crystal & theory & remark & ΔE_rxn (species adsorbed separately) [eV] \\
\hline
the reaction CH3NH* → CH3N* + H* on Al/Ni-terminated NiAl(110) & rev-vdW-DF2 & not checked against measurements & -0.26 \\
NCCN(ads) → CCN(ads) + N(ads) on the Ir(111) surface & rev-vdW-DF2 & not checked against measurements & -1.13 \\